{"compound": "ZnMgSe2", "space_group": "No. 166", "method": "PBEsol", "ΔEf [eV per atom]": -0.81}
{"compound": "ReMoO6", "space_group": "P4mm", "system": "Ta substituting for Mo, 1 in 4", "method": "PBE", "average DOS within approximately ±0.4 eV of the Fermi level [states/eV per atom]": 0.164}
{"compound": "Ga2AlAs3", "space_group": "Imm2", "system": "(100) surface, 10.2 Å film", "method": "PBEsol+D3(BJ)", "electron affinity χ [eV]": 4.19}
{"compound": "AlInO3", "space_group": "No. 155", "method": "MACE-MPA-0 (machine-learned potential)", "modulus of rigidity (Hill average) [GPa]": 86.37, "VRH Young's modulus [GPa]": 224.4, "elastic stiffness coefficient c11 [GPa]": 331.6, "elastic stiffness coefficient c12 [GPa]": 156.4, "elastic stiffness coefficient c13 [GPa]": 109.3, "elastic stiffness coefficient c33 [GPa]": 277.4}